Simulation summary

With GGA-PBEsol, we obtain for NaCaCoH6 in F-43m an effective mass of electrons of 0.67 m_0.

Calculations on triclinic Bi₄MgO₈ in P-1, #2 with WC yield an effective mass of electrons of 0.65 m_0.

With r²SCAN+D3(BJ), we obtain for monoclinic benzene (C6H6) in P21/c (at 3 GPa) an effective mass of electrons of 1.06 m_0.

With GGA-PBEsol, we obtain for tetragonal BaLi₂O₄Si in I-42m, #121 (+1% equibiaxial strain in (100)) an effective mass of electrons of 0.50 m_0.

Calculations on hexagonal GdO₃Sc in P6₃/mmc, #194 with mTASK yield an effective mass of electrons of 0.93 m_0.

Calculations on monoclinic C₆H₁₀Se₆ in C2, #5 (external pressure of 6 GPa) with HSE06+D3(BJ) yield an effective mass of electrons of 1.07 m_0.

With GLLB-SC, we obtain for GaAl3As4 in P-43m an effective mass of electrons of 0.16 m_0.

With rVV10, we obtain for monoclinic C₃H₃ClN₂O₃ in P2₁/m, #11 an effective mass of electrons of 3.78 m_0.

Calculations on ZrPtS4 in P2/m (-0.5% uniaxial strain along [001]) with rSCAN yield an effective mass of electrons of 0.45 m_0.

Calculations on ilmenite-type GeMgO₃ (under uniaxial strain of -1% in the [1-100] direction) with r²SCAN yield an effective mass of electrons of 0.36 m_0.

Calculations on C2I4O2Pt2 in C2/c with HSE06+D3(BJ) (remark: doubtful) yield an effective mass of electrons of 1.68 m_0.

Calculations on orthorhombic SSe₃Zn₄ in Pmm2, #25 with LDA yield an effective mass of electrons of 0.10 m_0.

Calculations on monoclinic C₈H₈BrNO₂ in P2₁, #4 (shear strain of +6.75% between the [100] and [010] directions) with HSE06+D3(BJ) (remark: doubtful) yield an effective mass of electrons of 4.53 m_0.

With LDA, we obtain for triclinic C₈H₇BrO₂ in P-1, #2 (external pressure of 6 GPa) an effective mass of electrons of 3.72 m_0.

Calculations on CsHg2InTe4 in I222 with HSE yield an effective mass of electrons of 0.27 m_0.

Calculations on triclinic C₁₂H₄I₄Te₂S₄ in P-1, #2 with rVV10 (remark: doubtful) yield an effective mass of electrons of 0.87 m_0.